First-principles data

Ru5Si3 (P63/mcm) by DFT (PBEsol) → electronic density of states near the Fermi level (within about 0.4 eV) 0.705 states/eV per atom
tetragonal Cd₂GeSe₄ (I-42m), (101) face, 15.7 Å thick layer by DFT (PBEsol) → surface energy γ 0.3 J m⁻²
tetragonal K₄RbCsO₂Cl₂ (P4/m) by optB88-vdW (remark: doubtful: the cell and its end members may not have kept one structure) → formation energy referenced to the P4/mbm phases of RbK₂OCl and CsK₂OCl 2.530 meV/atom
tetragonal Zn₂AuBaSi (I4mm), cadmium-for-zinc substitution, site fraction 1/10 by r2SCAN+SOC → electronic density of states near the Fermi level (within about 0.4 eV) 0.357 states/eV per atom
monoclinic Ni₁₀Pd₄CoFe (C2/m) by SevenNet-0 (machine-learned potential) → transverse acoustic velocity vT in polycrystalline form 1.748 km s⁻¹, Debye temperature (elastic) 256.1 K
monoclinic ordered W₀.₅Mo₀.₅O₃ (Pm), ultrathin sheet, 2-layer stack by SG4 → computed direct band gap 1.766 eV
TiCoGe (Pnma), (100) surface, 6.1 Å film by r2SCAN meta-GGA → computed band gap 0.0 eV
monoclinic Zn₃Hg₂Se₄Te (Cm), aluminum-for-mercury substitution (site 2 of 2), site fraction 1/6 by HSE06 hybrid DFT → computed largest energy gap near the Fermi level 0.652 eV, computed energy gap between occupied and unoccupied states 0.000 eV
trigonal Ga₃InTe₃Se (P3m1), sulfur-for-selenium substitution, site fraction 1/4 by r2SCAN+D3(BJ) (remark: doubtful: the reference from which the result counts may be unsound) → substitution energy E_sub -0.1 eV
tetragonal RaPo₃ (P4/mbm), arsenic-for-polonium substitution (6-fold site), site fraction 1/24 by DD-RSH-CAM → computed largest energy gap near the Fermi level 0.571 eV, maximum local spin moment 0.233 Bohr magnetons
hexagonal ZnLaSi (P6₃/mmc) by r2SCAN meta-GGA → unit-cell parameter a 4.201 Å, length of lattice vector c 8.846 Å, ρ_calc 5.707 g/cm^3, average nearest-neighbor distance 2.711 Å, minimum atomic pair distance r_min 2.426 Å
tetragonal Ru₅WSc₄ (P4/mmm) by PET-MAD-S 1.6 (machine-learned potential) → mean atomic volume 16 A^3/atom
orthorhombic GaCuPdO₄ (Imma), cobalt-for-palladium substitution, site fraction 1/4 by r2SCAN meta-GGA → total spin magnetic moment of the cell 1 Bohr magnetons, maximum local spin moment 0.311 Bohr magnetons
monoclinic Pt₄Hf₂Mg₂SbAs₃ (C2) by PET-OMAD-S (machine-learned potential) → ΔEf -0.8 eV atom⁻¹
epsilon-FeSi-type NiSi, (001) face, 4.5 Å thick layer by r2SCAN meta-GGA (remark: doubtful) → electronic density of states near the Fermi level (within about 0.2 eV) 0.396 states/eV per atom
orthorhombic ScLuS₂Br₂ (Pmm2) by r2SCAN meta-GGA → harmonic mean of the directional hole effective masses 0.616 mₑ